Simulation summary

| compound | space group | theory | calculated bandgap [eV] |
|---|---|---|---|
| CdZnTe2 | R3m | evGW0@r2SCAN | 1.94 |
| Cs2Ge2O3 | R-3m | LDA | 0.90 |